First-principles data

Calculations on m-WO3(001), clean before modification, with 5.5 O nm⁻² converted to 2 Cl each (1.08 nm² surface cell) with r²SCAN+rVV10 (remark: a rebuilt layer, which a real surface needn't reach) yield a number of broken back bonds in the cell of 3. With r²SCAN+rVV10, we obtain for initially bare hexagonal La2O3(0001), after replacing 0.8 O per nm² by 2 Br each (1.20 nm² cell) a number of broken back bonds in the cell of 0. With r²SCAN+rVV10, we obtain for Ir(100) slab, initially bare, with F surface coverage of 6.8 atoms per square nanometre (1.18 nm² surface cell) a number of broken back bonds in the cell of 0.